{"formula": "AlN", "case": "Al-site Ca (Ca_Al), charge +1, spin 1, about Cs symmetry, nucleus: Al with 4 N at 1.85 to 1.94 Å, 1.94 Å from the atom with the most spin, mean of 2 alike", "xc": "PBEsol on HSE06 geometries", "remark": "the isotropic part lacks core polarization", "isotropic component of the aluminum-27 hyperfine interaction [MHz]": -7.88, "axial part b of the aluminum-27 hyperfine interaction (A∥ = A_iso + 2b) [MHz]": 0.32}